DFT results

Compound	Symmetry	Case	Functional	Result
rock-salt PSn	Fm-3m	uniaxial ε_[001] = +4.5%, ε⊥ = 0	PET-MAD-S 1.6 (machine-learned potential)	strain energy 17.25 meV/atom; uniaxial stress (tension positive) 5.511 GPa
cesium lithium zinc fluoride (CsLiZnF4)	P4/mmm	-	PBE+D3	atomic volume 16.4 A^3/atom
WMoS2Te2	P-6m2	-4.5% uniaxial strain along [1-100], other dimensions held	rVV10	strain energy 26.25 meV/atom; uniaxial stress (tension positive) -8.611 GPa
CGePb8	Imm2	-	GGA-PBE	atomic volume 35.8 A^3/atom